First-principles data

C10H10BrClN2OS in P-1 was studied in r²SCAN+rVV10, where its principal component of the electric field gradient at the oxygen site equals -14.4 ×10²¹ V/m², its asymmetry parameter of the electric field gradient at O equals 0.17, its magnitude of the O quadrupole coupling constant equals 8.92 MHz, its highest O NQR frequency equals 2.66 MHz, its principal component of the electric field gradient at the sulfur site equals 20.3 ×10²¹ V/m² and its asymmetry parameter of the electric field gradient at S equals 0.80.
MgPd6In3 in P21/m was studied in DFT-r2SCAN, where its principal component of the electric field gradient at the magnesium site equals 0.41 ×10²¹ V/m², its asymmetry parameter of the electric field gradient at Mg equals 0.63, its magnitude of the Mg quadrupole coupling constant equals 1.95 MHz and its highest Mg NQR frequency equals 0.549 MHz.
Mg3AuGa3Ge2 in P-62m was studied in DFT-r2SCAN, where its principal component of the electric field gradient at the magnesium site equals -0.44 ×10²¹ V/m², its asymmetry parameter of the electric field gradient at Mg equals 0.00, its magnitude of the Mg quadrupole coupling constant equals 2.12 MHz, its highest Mg NQR frequency equals 0.637 MHz, its principal component of the electric field gradient at the gallium site equals -2.71 ×10²¹ V/m² and its asymmetry parameter of the electric field gradient at Ga equals 0.52.
Within DFT-r2SCAN, Sm3WO6(BO3) in P63 is found to have a principal component of the electric field gradient at the tungsten site of -26.8 ×10²¹ V/m², an asymmetry parameter of the electric field gradient at W of 0.00, a principal component of the electric field gradient at the boron site of 2.73 ×10²¹ V/m², an asymmetry parameter of the electric field gradient at B of 0.00, a magnitude of the B quadrupole coupling constant of 2.68 MHz and a highest B NQR frequency of 1.34 MHz.